DFT results

crystal	space group	case	theory	result
orthorhombic CrMn5	Amm2	-	BEEF-vdW	density of states within about 0.4 eV of the Fermi level 1.584 states/eV per atom
hexagonal ZrRh3Ge2	P63/mmc	-	HISS	density of states within about 0.4 eV of the Fermi level 0.216 states/eV per atom
AlB2-type CrB2	-	antimony substitutional on chromium, 1 out of 8	r2SCAN+rVV10	density of states within about 0.4 eV of the Fermi level 0.341 states/eV per atom; spin polarisation near the Fermi level 49.18 %; net spin moment of the cell 15.8 μB; largest spin moment on one atom 2.664 μB
Bi2Te3-type In2Te3	R-3m	Sb substituting for In, 1 in 14	HSE06+D3(BJ)	density of states within about 0.4 eV of the Fermi level 0.159 states/eV per atom
tetragonal Pt3Al	P4/mbm	-	HSE06 hybrid DFT	density of states within about 0.4 eV of the Fermi level 0.407 states/eV per atom
ZnSnBi2	I-42d	Pb substituting for Sn, 1 in 8	r2SCAN+rVV10	density of states within about 0.4 eV of the Fermi level 0.122 states/eV per atom
hexagonal MnCoGe	P63/mmc	gallium substitutional on germanium, 1 out of 12	HSE06 hybrid DFT	density of states within about 0.4 eV of the Fermi level 0.287 states/eV per atom; spin polarisation near the Fermi level -27.22 %; net spin moment of the cell 56.57 μB; largest spin moment on one atom 3.908 μB
tetragonal Ti2PdSi2	P4/mbm	neutral silicon vacancy, 30 atoms/cell	DFT-LDA	density of states within about 0.4 eV of the Fermi level 0.712 states/eV per atom